Q: What does PBEsol give for MnCo (space group Pmma) (-0.5% biaxial strain in the (001) plane)?
A: The average volume per atom is 9.9 Å3/atom.